{"compound": "hexagonal perovskite Ba8CoNb6O24", "system": "double counting: following, kelvin: 600", "method": "r²SCAN+DMFT at 600 K", "magnetic ions' share of the states at the poorer edge of the gap by DMFT, taken as 0 if there is no gap or a wide band sets it [%]": 0.00}